Simulation summary

[r2SCAN] cubic Ba3SrO4 in Pm-3m (remark: doubtful: it includes the strain energy of another functional's geometry): energy of mixing ΔE_mix (reference states: BaO and SrO, both in space group Fm-3m) = 41.81 meV atom⁻¹
[r2SCAN] tetragonal BaSrO2 in P4/mmm (remark: doubtful: it includes the strain energy of another functional's geometry): energy of mixing ΔE_mix (reference states: BaO and SrO, both in space group Fm-3m) = 60.81 meV atom⁻¹